Compound, Symmetry, Method, Remark, Energy of mixing from Ca3GeO and Ca3SiO in the Pm-3m structure [meV/atom]
Ca6GeO2Si, #225, r2SCAN, doubtful: the cell and its end members may not have kept one structure, -0.003